Q: What does DFT-PBE give for an isolated sheet of BiSBr (biaxial in-plane strain ε = +0.75%) (remark: without LO-TO splitting)?
A: The highest Γ-point phonon frequency is 234 1/cm.

Q: What does PET-OMat-S (machine-learned potential) give for Ta2MoC3 (C2/m) (+0.75% strain applied along the [001] axis)?
A: The atomic volume is 11.0 Å3/atom.